Simulation summary

With HSE06, we obtain for Li2SnS2Se (space group Cmc21) a calculated VBM–CBM gap of 3.21 eV.

Calculations on Zr2BTe (space group P63/mmc, #194) with PBEsol yield a bulk modulus of 128 GPa.

Calculations on Mn substituting for Cu in IrCuAl6 (space group P4/mmm) (1 in 4) with r²SCAN yield a substitution energy of -0.70 eV.

With M06-2X, we obtain for MgZrN2 (space group R-3m) a calculated VBM–CBM gap of 4.82 eV.